{"formula": "AlN", "case": "pair made of a C substitutional on N and a Ga substitutional on Al, charge +1, spin 1, about C1 symmetry, nucleus: N with 4 Al at 1.85 to 1.93 Å, 3.14 Å from the atom with the most spin", "xc": "DFT-HSE06", "¹⁴N Fermi contact hyperfine constant [MHz]": 1.99, "¹⁴N dipolar HFCC A_dip (A∥ = A_iso + 2A_dip) [MHz]": 1.67, "¹⁴N NQCC [MHz]": 0.44, "η": 0.41, "local spin population from Voronoi analysis [electrons]": 0.057, "atomic s spin population ρs (PAW sphere) [electrons]": 0.002}
{"formula": "clean β-Si3N4(0001) surface", "case": "surface Si atom (bonded to 3 N, and to O of the adsorbate; 0.3 Å below the adsorbate-free surface's top heavy atom; Si-N 1.61 to 1.80 Å, Si-adsorbate O 1.71 Å) beside intact adsorbed CoCp(CO)2, adsorption density 0.67 nm⁻²", "xc": "PBEsol ΔSCF on r2SCAN+rVV10 geometries", "remark": "its lab check passed, but had no case like this; the surface is metastable, as it has a lower form", "BE(Si 2p3/2) relative to E_vac of the surface prior to adsorption (single-line experimental calibration) [eV]": 106.71, "ΔBE(Si 2p3/2) vs. the substrate peak [eV]": -0.01}
{"formula": "a-SiO2 with 4.1 surface OH sites per nm²", "case": "gain peak (mostly the O-C stretch of CH3 bonded to O; the lower in wavenumber of 2 such) in the infrared difference spectrum (after less before, reacting groups only, field normal to the surface, 20 cm-1 line width) of the step O-H* + Si(nPr)(OMe)3 → O-Si(OMe)3* + C3H8, 1.5 nm² surface cell", "xc": "r2SCAN+rVV10", "remark": "not checked against measurements; one small patch, and a learned potential made the glass; the product may have lower forms", "IR intensity gain per cell, expressed as a single line of equal peak height [km/mol]": 130}
{"formula": "3-atom nickel cluster supported on the bare (10-10) surface of wurtzite ZnO", "case": "lowest-energy geometry found, no chemical reaction with the support", "xc": "rev-vdW-DF2", "remark": "the same calculation in r2SCAN+rVV10 missed its lab check; rests on an intact structure that is metastable against reacting with the surface", "formation energy per atom with respect to bulk metal [eV]": 1.57}
{"formula": "amorphous Si2N2O surface bearing 1.7 NH2, 3.4 OH and 3.4 NH nm⁻²", "case": "O atom (in O2; bonded to O; accepting an H bond from N) of reacted O3 (split into O2 (on Si) and H2NO (with NH2 from the slab, with no bond to the surface)), adsorption density 0.85 nm⁻²", "xc": "r2SCAN ΔSCF on r2SCAN+rVV10 geometries", "remark": "not checked against measurements; one small patch, and a learned potential made the glass; the surface is metastable, as it has a lower form; other products may be lower", "initial-state part of the O 1s shift (relative to O bonded to 2 O in gaseous O3) [eV]": -7.09}
{"formula": "a-InGaZnO (In:Ga:Zn = 2:1:2)", "case": "In atom (bonded to 6 O; 3.75 Å from the defect) at an O vacancy (charge +2; the missing O was bonded to 2 In and 1 Ga; nearest metals Ga at 2.0 Å, In at 2.2 Å, In at 2.5 Å, Ga at 3.3 Å and Zn at 3.6 Å)", "xc": "DFT-r2SCAN", "remark": "not checked against measurements; a learned potential made the glass; includes a lasting rearrangement of the glass; without the cell's charged background, about 0.2 eV higher per unit of positive charge; with the core hole its sign may differ", "initial-state chemical shift of the In 1s binding energy from its mean in the defect-free film [eV]": 0.00, "initial-state contribution to the In 1s binding energy shift, referenced to the same atom with no defect present [eV]": 0.16}
{"formula": "an O vacancy near the interface of amorphous ZrO2 on amorphous Al2O3", "case": "1.9 Å into the amorphous Al2O3 from interface 1, total charge 0, reaction: the O vacancy + H2 → 2 H on its cations", "xc": "DFT-r2SCAN", "remark": "one path at one site in one model; not checked against measurements", "activation barrier in the forward direction [eV]": 1.11, "back-reaction barrier, Eb,rev [eV]": 2.40, "reaction energy [eV]": -1.29}
{"formula": "dimerized Si(100) (2×1) with a single F chemisorbed on every dimer atom", "case": "one impact of a neutral 35 eV Ar atom, normal incidence, aimed 0.1 Å from the highest atom (F), path passing 0.11 Å from F 1.5 Å above the top and 0.60 Å from Si at the top, slab at 0 K, depth below the host's highest atom (negative above)", "xc": "r2SCAN molecular dynamics", "remark": "one trajectory, not a mean", "projectile nearest-neighbour distance after 1 fs [angstrom]": 3.22, "projectile nearest-neighbour distance after 6 fs [angstrom]": 2.57, "projectile nearest-neighbour distance after 11 fs [angstrom]": 1.94, "projectile nearest-neighbour distance after 16.6 fs [angstrom]": 1.45, "projectile nearest-neighbour distance after 19.4 fs [angstrom]": 1.41, "projectile nearest-neighbour distance after 32.2 fs [angstrom]": 2.37}
{"formula": "Ti2CN", "sg": "I41/amd", "case": "Mn on N's site, an ordered alloy", "xc": "RPBE on r2SCAN geometries", "Mn site moment, m(Mn) [μB]": 0}
{"formula": "bixbyite Dy2O3", "case": "Ru substitutional on Dy, Wyckoff 8a site, 6-fold coordinated by O, mean neighbour distance 2.28 Å", "xc": "DFT-HSE06", "closest ruthenium–oxygen distance, charge state -1 [angstrom]": 2.24, "ruthenium displacement from the lattice site in the -1 charge state [angstrom]": 0.00, "closest ruthenium–oxygen distance, charge state -3 [angstrom]": 2.16, "ruthenium displacement from the lattice site in the -3 charge state [angstrom]": 1.11}
{"formula": "the reaction Zn(C2H5)2Cl* → Zn(C2H5)2* + Cl* on W(110)", "xc": "optB88-vdW//rev-vdW-DF2", "remark": "this method puts whole depositions too far uphill; a bond is so stretched that an adsorbate may be little more than its pieces", "energy of reaction with all species adsorbed separately [eV]": -1.56}
{"formula": "α-Al2O3", "sg": "R-3c", "case": "Ca on Al's site next to Zr on Al's site, charge +2, spin 1, about C1 symmetry, nucleus: Ca with 6 O at 2.06 to 2.37 Å, part of the defect, 4.08 Å from the atom with the most spin", "xc": "DD-PBE0 on HSE06 geometries", "⁴³Ca quadrupolar coupling constant CQ [MHz]": 4.64, "local spin population from Voronoi analysis [electrons]": 0.029}